First-principles data

We ran DFT-PBEsol on Ta2AuAl3 intermetallic (space group P6_3/mmc, hexagonal) and found that its rigidity modulus is 106 GPa and its elastic modulus is 265 GPa.

When the bismuth indium oxide BiInO4 (space group P2/c, monoclinic) is calculated with DFT-r2SCAN, the rigidity modulus is 59 GPa and the elastic modulus is 156 GPa.

We ran DFT-r2SCAN on the calcium gadolinium oxide CaGd4O7 (space group P-1, triclinic) and found that its rigidity modulus is 51 GPa and its elastic modulus is 136 GPa.

We ran r2SCAN+U on the cesium nickel oxide Cs2NiO2 (space group I4/mmm, tetragonal) and found that its rigidity modulus is 10 GPa and its elastic modulus is 27 GPa.

When double perovskite Gd2ZnTiO6 is calculated with r2SCAN+U, the rigidity modulus is 76 GPa and the elastic modulus is 201 GPa.

We ran DFT-r2SCAN on the copper nickel oxide CuNi3O6 (space group Cmmm, orthorhombic) and found that its rigidity modulus is 80 GPa and its elastic modulus is 214 GPa.

We ran DFT-r2SCAN on the dysprosium aluminum silicide DyAl2Si2 (space group P-3m1, trigonal) and found that its rigidity modulus is 47 GPa and its elastic modulus is 119 GPa.

We ran DFT-r2SCAN on Pb2O3 (space group P21/c) and found that its rigidity modulus is 37 GPa and its elastic modulus is 96 GPa.

When RbZn(SO4)Cl (space group P21/c) is calculated with DFT-r2SCAN, the rigidity modulus is 11 GPa and the elastic modulus is 29 GPa.

When Ga4As3P (space group P-43m, cubic) is calculated with DFT-r2SCAN, the rigidity modulus is 50 GPa and the elastic modulus is 123 GPa.

We ran DFT-r2SCAN on D03 Ta3W and found that its rigidity modulus is 75 GPa and its elastic modulus is 202 GPa.

We ran r2SCAN+rVV10 on RhAuBi4 intermetallic (space group P2_1/c, monoclinic) and found that its rigidity modulus is 25 GPa and its elastic modulus is 68 GPa.

We ran r2SCAN+rVV10 on Cu3VTe2Se2 (space group Cmm2, orthorhombic) and found that its rigidity modulus is 24 GPa and its elastic modulus is 59 GPa.

When the magnesium cadmium selenide MgCdSe2 (space group P-4m2, tetragonal) is calculated with DFT-r2SCAN, the rigidity modulus is 16 GPa and the elastic modulus is 44 GPa.

We ran DFT-r2SCAN on Sc2SnO (space group Pnma) and found that its rigidity modulus is 39 GPa and its elastic modulus is 102 GPa.

We ran r2SCAN+U on Co2(SeO3)F2 (space group Pnma, orthorhombic) and found that its rigidity modulus is 43 GPa and its elastic modulus is 109 GPa.

We ran r2SCAN+rVV10 on Zr2ZnIn3 (space group I-4m2) and found that its rigidity modulus is 59 GPa and its elastic modulus is 147 GPa.

We ran DFT-r2SCAN on BaAs2O6 (space group C2/c, monoclinic) and found that its rigidity modulus is 36 GPa and its elastic modulus is 93 GPa.

We ran DFT-r2SCAN on the titanium arsenide Ti5As3 (space group Pnma, orthorhombic) and found that its rigidity modulus is 59 GPa and its elastic modulus is 157 GPa.

When the lanthanum aluminum germanide LaAlGe2 (space group P-3m1, trigonal) is calculated with DFT-r2SCAN, the rigidity modulus is 29 GPa and the elastic modulus is 76 GPa.

When the silver manganese oxide AgMnO2 (space group C2/m, monoclinic) is calculated with r2SCAN+U, the rigidity modulus is 36 GPa and the elastic modulus is 98 GPa.

We ran r2SCAN+rVV10 on strontium selenate (SrSeO4) (space group I4_1/a, tetragonal) and found that its rigidity modulus is 38 GPa and its elastic modulus is 98 GPa.

We ran DFT-r2SCAN on the lanthanum bismuth selenide LaBiSe (space group P4/nmm, tetragonal) and found that its rigidity modulus is 38 GPa and its elastic modulus is 94 GPa.

When the platinum telluride Pt3Te2 (space group R32, rhombohedral) is calculated with DFT-r2SCAN, the rigidity modulus is 38 GPa and the elastic modulus is 102 GPa.